Simulation summary

MgHg5S3Te3 [P3m1, trigonal]
functional: M08-SO
computed Eg^dir: 1.401 eV

Ga2TeSe4 [I4/m, tetragonal], -1% strain applied along the [001] axis
functional: hybrid DFT (HSE06)
computed Eg^dir: 2.561 eV
mh* (harmonic average over directions): 1.047 m_0
energy relative to the unstrained structure: 0.639 meV/atom
axial stress under uniaxial loading (tensile positive): -0.740 GPa

Rb2CaPbBr6 [Fm-3m, cubic]
functional: hybrid DFT (HSE06)
computed Eg^dir: 4.643 eV
mh* (harmonic average over directions): 1.169 m_0

MgCd3Se3Te [Amm2]
functional: hybrid DFT (HSE06)
computed Eg^dir: 1.520 eV
mh* (harmonic average over directions): 0.304 m_0